Compound; Space group; Case; Theory; Remark; Vacuum work function [eV]
ZrAl2Si(100); I4/mmm; 5.7 Å film; DFT-r2SCAN; -; 4.5
Y3Ru2Ni(110); P4/mmm; 9.5 Å film; DFT-PBEsol; -; 3.6
PtSe2Br2; -; neutral Se-on-Br antisite (SeBr) in a sheet, 20-atom cell; DFT-PBEsol; doubtful; 5.7
TiIrGe(001); Pnma; 7.3 Å film; DFT-PBEsol; -; 4.2
SbP (antimony phosphide); R3m; ultrathin sheet, 3 layers; HSE06+D3(BJ); doubtful; 3.8
Zr4IrPt(101); P4/mcc; 8.4 Å film; DFT-PBEsol; -; 3.8
MgPdAuZn(110); F-43m; 13.3 Å film; DFT (LDA); -; 4.6
TiIn3; I4/mmm; (100) surface, 6.2 Å film; r²SCAN+SOC; -; 4.3
VWGe4; P4/mmm; (101) surface, 9.1 Å film; rev-vdW-DF2; -; 4.9
Pt3Ni2Al(010); Cmmm; 17.4 Å film; DFT-r2SCAN; doubtful; 5.0
NbCu2(100); I4/mmm; 4.1 Å film; vdW-DF3-opt2; -; 4.6
Ni2AuIn2; P4/mbm; (100) surface, 13.7 Å film; r²SCAN+rVV10; -; 4.3
Mo2Ru3Ni(11-20); P-6m2; 6.8 Å film; DFT (LDA); doubtful; 4.1
Nb2Fe(100); I4/mmm; 6.2 Å film; DFT-PBEsol; -; 4.1
Sc2InN3(010); C2/c; 4.8 Å film; DFT-r2SCAN; -; 4.2
HfTiNbPd(110); P4mm; 9.2 Å film; DFT-HSE06; -; 4.2
Nb2Ru(10-10); P-3m1; 11.7 Å film; DFT-r2SCAN; -; 3.9
LaCoC(001); P21/c; 11.1 Å film; DFT-PBEsol; -; 2.8
Pd2AuIn2; -; (100)-oriented slab, about 11 Å thick (on the ordered crystal's own axes); TM; -; 4.2
WMoGe2Si2; Amm2; (010) surface, 4.6 Å film; DFT (LDA); -; 4.7
Li2ZnSi(0001); P63/mmc; 8.1 Å film; DFT (LDA); -; 2.1
AuCu2Zn(100); I4/mmm; 3.8 Å film; DFT-HSE06; doubtful; 4.6
Fe5Ni6Ge(001); Immm; 10.5 Å film; DFT-HSE06; -; 4.5
Pu2TaRh9(0001); P-3m1; 6.8 Å film; DFT-PBEsol; -; 4.1